| crystal | case | theory | remark | ground-state QTAIM charge of Ni [e] | QTAIM charge of Ni in the presence of the core hole, including the hole's charge [e] |
|---|---|---|---|---|---|
| clean NiSi(010) slab (Miller indices referred to the Pnma cell with b shortest) | surface Ni atom (bonded to 4 Si, and to S of the adsorbate; level with the adsorbate-free surface's top heavy atom) beside adsorbed atomic S, adsorbed at an areal density of 0.89/nm² | r2SCAN on r2SCAN+rVV10 geometries | the thin slab distorts; the surface is metastable, as it has a lower form; a bond of the surface opens | -0.37 | 0.00 |